amorphous InGaZnO$_{4}$ quenched at 270 K/ps, In atom (bonded to 6 O; to 4 O without the defect; 3.00 Å from the defect) at interstitial H (charge +1; as a hydroxyl; nearest metals Zn at 2.4 Å, Zn at 2.6 Å, In at 2.7 Å, Ga at 3.0 Å and In at 3.0 Å) / HSE06 on r2SCAN geometries (remark: such values missed their lab check, which had only other elements; a learned potential made the glass; includes a lasting rearrangement of the glass) / C_Q (e²qQ/h) of ¹¹⁵In: -250 MHz
amorphous 1:2:1 indium-gallium-zinc oxide, In atom (bonded to 5 O at 2.04 to 2.24 Å), quenched sample no. 1, free of defects / LAK on r2SCAN geometries (remark: such values missed their lab check, which had only other elements; a learned potential made the glass) / C_Q (e²qQ/h) of ¹¹⁵In: -369 MHz
In$_{2}$O$_{3}$ in the amorphous state, In atom (bonded to 5 O at 2.08 to 2.23 Å) (the lower in coupling of 2 such), quenched sample no. 4, free of defects / LAK on r2SCAN geometries (remark: such values missed their lab check, which had only other elements; a learned potential made the glass; the sign means little, as η is near 1) / C_Q (e²qQ/h) of ¹¹⁵In: -93 MHz
amorphous In-Ga-Zn oxide (In:Ga:Zn = 4:1:1), In atom (bonded to 5 O; 3.78 Å from the defect) at an O vacancy (charge +2; the missing O was bonded to 3 In and 1 Ga; nearest metals Ga at 2.1 Å, In at 2.5 Å, In at 2.5 Å, In at 2.6 Å and Zn at 2.8 Å) / r2SCAN (remark: such values missed their lab check, which had only other elements; a learned potential made the glass) / C_Q (e²qQ/h) of ¹¹⁵In: -101 MHz / electric field gradient asymmetry parameter: 0.28
amorphous In-Ga mixed oxide with a molar In-to-Ga ratio of 3:1, In atom (bonded to 6 O; 3.69 Å from the defect) at an O vacancy holding two H (charge +2; as one H on metal and a hydroxyl; the missing O was bonded to 2 In and 2 Ga; nearest metals Ga at 2.0 Å, In at 2.2 Å, Ga at 2.2 Å, In at 2.7 Å and Ga at 3.4 Å) / LAK on r2SCAN geometries (remark: such values missed their lab check, which had only other elements; a learned potential made the glass) / C_Q (e²qQ/h) of ¹¹⁵In: -254 MHz
amorphous 1:3:2 indium-gallium-zinc oxide, In atom (bonded to 5 O; 3.91 Å from the defect) at interstitial H (charge -1; as a hydroxyl; nearest metals Ga at 2.4 Å, Zn at 2.5 Å, In at 3.1 Å, Ga at 3.4 Å and Zn at 3.7 Å) / r2SCAN (remark: such values missed their lab check, which had only other elements; a learned potential made the glass; it may ionize in a larger cell; metals trap two of the electrons, and in HSE06 such forms are almost never as stable as charge +1; the sign means little, as η is near 1) / C_Q (e²qQ/h) of ¹¹⁵In: 184 MHz / electric field gradient asymmetry parameter: 0.93
amorphous In-Zn oxide (In:Zn = 2:1), In atom (neighbours O at 2.10, 2.12, 2.12 and 2.18 Å; H at 1.75 Å; nearest metal In at 3.22 Å; 1.75 Å from the defect) at interstitial H (charge -1; as H on metal; nearest metals In at 1.8 Å, In at 1.9 Å, Zn at 2.9 Å, In at 3.0 Å and Zn at 3.4 Å) / HSE06 on r2SCAN geometries (remark: such values missed their lab check, which had only other elements; a learned potential made the glass; usually not the lowest form at this charge; the sign means little, as η is near 1) / C_Q (e²qQ/h) of ¹¹⁵In: -285 MHz / electric field gradient asymmetry parameter: 0.93
amorphous In-Ga-Zn oxide (In:Ga:Zn = 1:1:2), In atom (bonded to 6 O at 2.10 to 2.28 Å) (the higher in coupling of 2 such), defect-free, quenched sample 6 / r2SCAN with semicore states (remark: such values missed their lab check, which had only other elements; a learned potential made the glass) / C_Q (e²qQ/h) of ¹¹⁵In: 98 MHz
amorphous In-Ga-Zn oxide (In:Ga:Zn = 2:2:1), In atom (bonded to 5 O at 2.05 to 2.25 Å), defect-free, quenched sample 8 / HSE06 on r2SCAN geometries (remark: such values missed their lab check, which had only other elements; a learned potential made the glass; the sign means little, as η is near 1) / C_Q (e²qQ/h) of ¹¹⁵In: 228 MHz
amorphous In-Ga mixed oxide with a molar In-to-Ga ratio of 1:1, In atom (bonded to 6 O; 3.86 Å from the defect) at an O vacancy (charge 0; the missing O was bonded to 1 In and 2 Ga; nearest metals Ga at 1.4 Å, Ga at 1.6 Å, In at 2.6 Å, In at 3.8 Å and In at 3.9 Å) / LAK on r2SCAN geometries (remark: such values missed their lab check, which had only other elements; a learned potential made the glass) / C_Q (e²qQ/h) of ¹¹⁵In: -177 MHz
amorphous 10:1:1 indium-gallium-zinc oxide, In atom (bonded to 5 O; to 6 O without the defect; 2.64 Å from the defect) at an O vacancy (charge 0; the missing O was bonded to 3 In; nearest metals In at 1.5 Å, In at 1.9 Å, In at 2.6 Å, In at 3.0 Å and In at 3.5 Å) / r2SCAN (remark: such values missed their lab check, which had only other elements; a learned potential made the glass) / C_Q (e²qQ/h) of ¹¹⁵In: 253 MHz / electric field gradient asymmetry parameter: 0.78
amorphous In-Ga-Zn oxide (In:Ga:Zn = 2:1:1), In atom (bonded to 5 O; 3.51 Å from the defect) at an O vacancy (charge 0; the missing O was bonded to 2 In and 2 Zn; nearest metals Zn at 1.6 Å, In at 1.9 Å, In at 2.2 Å, Zn at 2.4 Å and In at 3.5 Å) / r2SCAN (remark: such values missed their lab check, which had only other elements; a learned potential made the glass) / C_Q (e²qQ/h) of ¹¹⁵In: -183 MHz / electric field gradient asymmetry parameter: 0.61
amorphous 1:4:1 indium-gallium-zinc oxide, In atom (bonded to 5 O; to 6 O without the defect; 3.71 Å from the defect) at interstitial H (charge -1; as a hydroxyl; nearest metals Ga at 2.4 Å, Ga at 2.5 Å, Ga at 2.9 Å, In at 3.1 Å and Ga at 3.3 Å) / HSE06 on r2SCAN geometries (remark: such values missed their lab check, which had only other elements; a learned potential made the glass; metals trap two of the electrons, and in HSE06 such forms are almost never as stable as charge +1) / C_Q (e²qQ/h) of ¹¹⁵In: 268 MHz
amorphous 3:1:2 indium-gallium-zinc oxide, In atom (bonded to 5 O at 2.10 to 2.13 Å), quenched sample no. 4, free of defects / HSE06 on r2SCAN geometries (remark: such values missed their lab check, which had only other elements; a learned potential made the glass) / C_Q (e²qQ/h) of ¹¹⁵In: 327 MHz
amorphous In-Zn oxide (In:Zn = 5:1), In atom (bonded to 6 O; 3.99 Å from the defect) at interstitial H (charge -1; as a hydroxyl; nearest metals In at 2.7 Å, In at 2.8 Å, In at 2.8 Å, In at 2.8 Å and In at 2.9 Å) / r2SCAN (remark: such values missed their lab check, which had only other elements; a learned potential made the glass; metals trap two of the electrons, and in HSE06 such forms are almost never as stable as charge +1; includes a lasting rearrangement of the glass) / C_Q (e²qQ/h) of ¹¹⁵In: -174 MHz / electric field gradient asymmetry parameter: 0.75
amorphous 1:1:4 indium-gallium-zinc oxide, In atom (bonded to 5 O; 3.93 Å from the defect) at interstitial H (charge -1; as H on metal; nearest metals Ga at 1.6 Å, Zn at 2.6 Å, Zn at 2.9 Å, Zn at 3.0 Å and Zn at 3.0 Å) / HSE06 on r2SCAN geometries (remark: such values missed their lab check, which had only other elements; a learned potential made the glass; usually not the lowest form at this charge; the sign means little, as η is near 1) / C_Q (e²qQ/h) of ¹¹⁵In: 264 MHz
amorphous 5:1:3 indium-gallium-zinc oxide, In atom (bonded to 5 O; 3.58 Å from the defect) at interstitial H (charge +1; as a hydroxyl; nearest metals In at 2.5 Å, In at 2.5 Å, In at 3.0 Å, In at 3.0 Å and In at 3.0 Å) / r2SCAN (remark: such values missed their lab check, which had only other elements; a learned potential made the glass) / C_Q (e²qQ/h) of ¹¹⁵In: 238 MHz / electric field gradient asymmetry parameter: 0.44
amorphous In-Ga mixed oxide with a molar In-to-Ga ratio of 2:1, In atom (with a share of the trapped electrons; neighbours O at 2.12, 2.18, 2.34 and 2.49 Å; nearest metal In at 2.79 Å; 3.41 Å from the defect) at interstitial H (charge -1; as a hydroxyl; nearest metals Ga at 2.4 Å, In at 2.4 Å, Ga at 2.4 Å, In at 2.7 Å and Ga at 2.7 Å) / LAK on r2SCAN geometries (remark: such values missed their lab check, which had only other elements; a learned potential made the glass; the structure isn't a minimum in HSE06; metals trap two of the electrons, and in HSE06 such forms are almost never as stable as charge +1) / C_Q (e²qQ/h) of ¹¹⁵In: -472 MHz / electric field gradient asymmetry parameter: 0.09
amorphous In-Zn oxide (In:Zn = 1:2), In atom (bonded to 6 O at 2.13 to 2.26 Å), defect-free, quenched sample 2 / LAK on r2SCAN geometries (remark: such values missed their lab check, which had only other elements; a learned potential made the glass) / C_Q (e²qQ/h) of ¹¹⁵In: 140 MHz